DFT results

## hexagonal Co<sub>3</sub>Si (P6<sub>3</sub>/mmc), titanium dopant on a cobalt site (Ti<sub>Co</sub>), substituted fraction x = 1/18
r²SCAN results
density of states within about 0.4 eV of the Fermi level: 1.009 states/eV per atom

## monoclinic ordered SrNiSn<sub>0.5</sub>Si<sub>1.25</sub>Ge<sub>0.25</sub> (Cm)
r²SCAN results
volume: 19.9 Å³/atom

## rhombohedral CsGdS<sub>2</sub> (R-3m), barium dopant on a cesium site (Ba<sub>Cs</sub>), substituted fraction x = 1/7
MACE-MPA-0 (machine-learned potential) results
substitution energy: -0.73 eV

## hexagonal AlB<sub>2</sub> (P6/mmm)
DFT-LDA results
density of states within about 0.4 eV of the Fermi level: 0.123 states/eV per atom

## tetragonal NiAu<sub>4</sub>Zn<sub>3</sub> (110) surface (P4/mmm), d<sub>slab</sub> = 4.4 Å
SOGGA results
theoretical band gap: 0.00 eV

## Pd12Ag3Cu (P4/mmm), neutral Pd vacancy (site 3 of 5), 32-atom cell, from the pure elements
GGA-PBEsol results
formation energy: 1.35 eV

## HfTi<sub>2</sub>Se, film with its surfaces parallel to the (110) planes, ~10 Å thick, indexed on the ordered crystal's axes, outermost Ti replaced by Mo
GGA-PBEsol results
work function: 3.71 eV

## MgCuIn4 (I4/mcm), neutral Cu vacancy, 24-atom cell, from the pure elements
HSE results
remark: doubtful: it includes the strain energy of another functional's geometry
formation energy: 0.63 eV

## trigonal Ta<sub>5</sub>Mo (P-3m1)
PET-OMat-S (machine-learned potential) results
elastic constant C44: 46.19 GPa
Poisson's ratio (Hill average): 0.405
longitudinal speed of sound in a polycrystal: 3.975 km/s
transverse speed of sound in a polycrystal: 1.586 km/s
elastic Debye temperature: 204.8 K

## orthorhombic La<sub>2</sub>Cu<sub>2</sub>Ga (Immm)
MACE-MPA-0 (machine-learned potential) results
remark: doubtful: it relaxed to a cell whose proportions differ from the given one's by over 8%
volume: 22.3 Å³/atom

## trigonal Zr<sub>3</sub>Ta<sub>2</sub>AlC<sub>2</sub> (11-20) surface (P3m1), d<sub>slab</sub> = 7.9 Å
r²SCAN+SOC results
remark: doubtful: it includes the strain energy of another functional's geometry
surface energy: 2.33 J/m2

## GdPtSi, film with its surfaces parallel to the (110) planes, thickness of about 7 Å, with substitution of the outermost Pt by Au
HSEsol results
density of states within about 0.2 eV of the Fermi level: 0.480 states/eV per atom
spin polarisation near the Fermi level: 7.42 %
largest spin moment on one atom: 7.177 μB